Simulation summary

Calculations on Au8Ga2Sc (P-1) with HSE06 yield a density of states within about 0.4 eV of the Fermi level of 0.235 states/eV per atom.
Calculations on Sr on the La site (Sr(La)) in Ga4IrLa2Rh3 (C222) (1 in 6) with HSE06 yield a density of states within about 0.4 eV of the Fermi level of 0.391 states/eV per atom.
With r2SCAN, we obtain for Y on the Sr site (Y(Sr)) (next to 6 P and 8 Pd) in P3Pd3Sr2 (Immm) (1 in 8) a density of states within about 0.4 eV of the Fermi level of 0.298 states/eV per atom.
Calculations on B on the C site (B(C)) in CMn3Sn (Pm-3m) (1 in 7) with r2SCAN yield a density of states within about 0.4 eV of the Fermi level of 0.593 states/eV per atom, a spin polarisation near the Fermi level of -26.84 %, a net spin moment of the cell of 73.6 μB and a largest spin moment on one atom of 3.393 μB.
Calculations on Cr2FeRuV12 (I4/mmm) with WC yield a density of states within about 0.4 eV of the Fermi level of 1.060 states/eV per atom and an energy of mixing from V6CrRu and V6CrFe in the P4/mmm structure of 1.929 meV/atom.
With PBEsol, we obtain for La3Pd4 (R-3) a density of states within about 0.4 eV of the Fermi level of 0.597 states/eV per atom.
With rMS-RPBEl, we obtain for W on the Si site (W(Si)) (4-fold site) in Pt2Si3 (P63/mmc) (1 in 18) a density of states within about 0.4 eV of the Fermi level of 0.312 states/eV per atom.
With AM05, we obtain for Ta on the Au site (Ta(Au)) in β-AuTi3 (1 in 8) a density of states within about 0.4 eV of the Fermi level of 1.263 states/eV per atom.
Calculations on a neutral As-site vacancy (V(As)) in AsNiZn (F-43m) (24-atom cell) with r2SCAN yield a density of states within about 0.4 eV of the Fermi level of 0.430 states/eV per atom.
Calculations on Cu3In4Ni5 (P3m1) with r2SCAN yield a density of states within about 0.4 eV of the Fermi level of 0.533 states/eV per atom.
Calculations on H on the O site (H(O)) (next to 2 Cu) in CuO3Sr2 (Immm) (16.7% H) with vdW-DF-cx+U yield a density of states within about 0.4 eV of the Fermi level of 0.178 states/eV per atom.
Calculations on Hf2MoPtSi2 (Pmc21) with rev-vdW-DF2 yield a density of states within about 0.4 eV of the Fermi level of 0.676 states/eV per atom.